gas-phase dissociative ionization e⁻ + InCl2(OMe) → InCl(OMe)⁺ + Cl + 2 e⁻ by ωB97M-V//ωB97X-D3(BJ) (remark: not checked against measurements) -> thermochemical threshold energy at 0 K 11.50 eV
reaction CrOCl(g) + e⁻ → CrO⁻(g) + Cl(g) by B2GP-PLYP-D3(BJ)//ωB97X-D3(BJ) (remark: not checked against measurements; spin-contaminated; a ground state's spin is unsure) -> thermochemical threshold energy at 0 K 2.96 eV
the gas-phase dissociative ionization e⁻ + TiF3(OH) → TiF2(OH) + F⁺ + 2 e⁻ by ωB97M-V//ωB97X-D3(BJ) (remark: not checked against measurements) -> thermochemical threshold energy at 0 K 23.02 eV
dissociative electron capture by gaseous OsBr₂ to give OsBr + Br⁻ by ωB97M-V//ωB97X-D3(BJ) (remark: not checked against measurements; includes a large, rough spin-orbit shift) -> thermochemical threshold energy at 0 K 0.33 eV
electron-induced dipolar dissociation of gaseous TiHCl₂ into Cl⁻ and TiHCl⁺ by PBE0-D3(BJ)//ωB97X-D3(BJ) (remark: not checked against measurements) -> thermochemical threshold energy at 0 K 8.89 eV
the gas-phase ion-pair formation e⁻ + RuH(PF3)3 → Ru(PF3)3⁺ + H⁻ + e⁻ by PBE0-D3(BJ)//ωB97X-D3(BJ) (remark: not checked against measurements) -> thermochemical threshold energy at 0 K 9.48 eV
gas-phase reaction e + P(OH) → OH⁺ + P + 2e by CCSD(T)//ωB97X-D3(BJ) (remark: not checked against measurements) -> thermochemical threshold energy at 0 K 16.56 eV
gas-phase dissociative electron attachment e⁻ + TeCl(NEtMe) → TeCl + NEtMe⁻ by PBE0-D3(BJ)//ωB97X-D3(BJ) (remark: not checked against measurements) -> thermochemical threshold energy at 0 K 1.40 eV
gas-phase dissociative ionization e⁻ + CH2OMe → CH3OCH + H⁺ + 2 e⁻, parent molecule: methoxymethyl radical by PBE0-D3(BJ)//ωB97X-D3(BJ) (remark: not checked against measurements) -> thermochemical threshold energy at 0 K 17.23 eV
reaction CoBr(CO)₂(g) + e⁻ → Co(CO)₂⁺(g) + Br(g) + 2e⁻ by ωB97M-V//ωB97X-D3(BJ) (remark: not checked against measurements) -> thermochemical threshold energy at 0 K 10.00 eV
electron-induced cleavage of a free Ni(CO)₂(PF₃) molecule into neutral Ni(CO)(PF₃), the CO⁺ fragment ion and 2 outgoing electrons by r2SCAN-D4//ωB97X-D3(BJ) (remark: not checked against measurements) -> thermochemical threshold energy at 0 K 15.70 eV
gas-phase dissociative electron attachment e⁻ + SnMe2Cl2 → SnMeCl2 + CH3⁻ by ωB97M-V//ωB97X-D3(BJ) (remark: not checked against measurements) -> thermochemical threshold energy at 0 K 2.87 eV
gas-phase dissociative electron attachment e⁻ + Ga(NMe2) → Ga⁻ + NMe2 by PBE0-D3(BJ)//ωB97X-D3(BJ) (remark: not checked against measurements; an atom's spin-orbit lowering may be too small) -> thermochemical threshold energy at 0 K 2.67 eV
gas-phase dissociative ionization e⁻ + AlCl(NHMe) → AlCl⁺ + NHMe + 2 e⁻ by CCSD(T)//ωB97X-D3(BJ) (remark: not checked against measurements) -> thermochemical threshold energy at 0 K 11.43 eV
gas-phase ion-pair formation e⁻ + HfCl(NMe2) → Hf(NMe2)⁺ + Cl⁻ + e⁻ by r2SCAN-D4//ωB97X-D3(BJ) (remark: not checked against measurements; the spin-orbit correction may lower a closed shell slightly too much) -> thermochemical threshold energy at 0 K 7.65 eV
gas-phase dissociative electron attachment e⁻ + ZnEt(nBu) → Zn(nBu)⁻ + C2H5 by PBE0-D3(BJ)//ωB97X-D3(BJ) (remark: not checked against measurements) -> thermochemical threshold energy at 0 K 1.99 eV
the gas-phase dissociative electron attachment e⁻ + OsOCl → OsO + Cl⁻ by PBE0-D3(BJ)//ωB97X-D3(BJ) (remark: not checked against measurements; a ground state's spin is unsure; lacks the spin-orbit correction) -> thermochemical threshold energy at 0 K 0.93 eV
reaction RuOF(g) + e⁻ → RuF⁻(g) + O(g) by r2SCAN-D4//ωB97X-D3(BJ) (remark: not checked against measurements; a ground state's spin is unsure) -> thermochemical threshold energy at 0 K 3.91 eV
gas-phase dissociative electron attachment e⁻ + SiH3(iBu) → SiH2(iBu) + H⁻ by ωB97M-V//ωB97X-D3(BJ) (remark: not checked against measurements) -> thermochemical threshold energy at 0 K 3.19 eV
gas-phase ion-pair formation e⁻ + Si(NiPr2) → Si⁻ + NiPr2⁺ (rearranged) + e⁻ by B2GP-PLYP-D3(BJ)//ωB97X-D3(BJ) (remark: not checked against measurements) -> thermochemical threshold energy at 0 K 7.69 eV
the gas-phase ion-pair formation e⁻ + FeMe → Fe⁺ + CH3⁻ + e⁻ by B2GP-PLYP-D3(BJ)//ωB97X-D3(BJ) (remark: not checked against measurements; spin-contaminated; a ground state's spin is unsure) -> thermochemical threshold energy at 0 K 9.30 eV
dissociative electron attachment to gas-phase HfF₄(NH₃) producing HfF₄⁻ and NH₃ by CCSD(T)//ωB97X-D3(BJ) (remark: not checked against measurements) -> thermochemical threshold energy at 0 K 0.62 eV
the gas-phase dissociative ionization e⁻ + Zn(OH)(iPr-amd) → Zn(iPr-amd) + OH⁺ + 2 e⁻, iPr-amd: N,N'-diisopropylacetamidinato by B2GP-PLYP-D3(BJ)//ωB97X-D3(BJ) (remark: not checked against measurements) -> thermochemical threshold energy at 0 K 17.21 eV
gas-phase dissociative electron attachment e⁻ + Ru(cod)(CO) → Ru(cod)⁻ + CO, cod: 1,5-cyclooctadiene by ωB97M-V//ωB97X-D3(BJ) (remark: not checked against measurements) -> thermochemical threshold energy at 0 K 1.47 eV